When a free-standing (001) film of 8 cation layers cut from polar orthorhombic (Pca21) HfO2 (polar axis c, with 2 H2O taken up on each face per 26 Å² cell, faces named by its polarization as cut) is calculated with r²SCAN+rVV10 (remark: not checked against measurements; the film left that phase as it relaxed, and what it became depends on the search), the surface excess energy per unit area relative to the parent crystal and gaseous H$_{2}$O at 0 K, averaged over both sides is -0.113 J/m2 and the ΔE vs. bulk m-phase (P21/c) and free H$_{2}$O at 0 K is 21.7 meV per cation. When atomic F adsorbed on a-SiO$_{2}$ with 4.1 OH nm⁻² (coverage 0.69 per nm²) is calculated with r²SCAN+rVV10 (remark: one small patch, and a learned potential made the glass; the surface is metastable, as it has a lower form; a bond of the surface opens), the net Bader charge of the adsorbate is -0.87 e, the adsorbate-induced shift of the vacuum level is -0.42 eV and the absolute value of the Hirshfeld magnetic moment on the adsorbate is 0.00 μ_B.